Compound & Symmetry & Method & Volume [Å³ per atom] \\
\hline
orthorhombic N1 Ti1 Zr1 & Pmn2$_1$ & LDA & 14 \\
orthorhombic ordered Hf$_{0.125}$Zr$_{0.125}$Ti$_{0.75}$O$_2$ & Pmmm & GFN1-xTB (tight binding) & 10 \\
orthorhombic C1 Cr1 S1 & Pmn2$_1$ & GGA-PBEsol & 11 \\
tetragonal Cd2 O1 S1 & P4/mmm & MACE-MPA-0 (machine-learned potential) & 17 \\